{"compound": "MnFeTe2", "system": "sheet", "method": "DFT (PBEsol)", "a-axis length [Å]": 3.592, "average distance from each atom to its closest neighbor [Å]": 2.545, "thickness excluding van der Waals radii [Å]": 3.623, "smallest first-neighbour distance of iron [Å]": 2.540, "maximum distance from Fe to its first-shell neighbors [Å]": 2.551}
{"compound": "Mg1 Mn4 O8", "space_group": "R3̄m, No. 166", "system": "FM", "method": "DFT (PBEsol)", "a-axis length [Å]": 5.591, "unit-cell parameter c [Å]": 14.91, "mass per unit volume [g cm⁻³]": 4.592, "average distance from each atom to its closest neighbor [Å]": 1.923}